Calculated properties

formula; space group; system; method; electron affinity χ [eV]; observed
(010) thenardite-type Ag2SO4 surface; -; 5.7-Å-thick slab; DFT-PBEsol; 4.88; -
(110) zinc-blende InSb surface; F-43m, no. 216; 9.2-Å-thick slab; hybrid DFT (HSE06); 3.56; electron affinity 4.59 eV (single crystal, (110) face, photoelectric threshold minus gap)